Br–Ge1Si2–Br nanosheet at a tensile strain of 0.02 with 0.25 excess electrons per nm² / LDA (rigid bands) / Stark shift of the gap: 57 meV / gate voltage: 0.894 V / capacitance-equivalent thickness: 1.44 nm